| Formula | Space group | Functional | Result |
|---|---|---|---|
| scandium vanadium cobalt antimonide ScVCo₂Sb₂ | Pmn2₁, No. 31 | HSE06 | computed bandgap 1.16 eV |
| C₂₄H₁₂Br₂F₈N₆O₂ | P1̄, No. 2 | r2SCAN+rVV10 | volume per atom 11.1 Å^3/atom |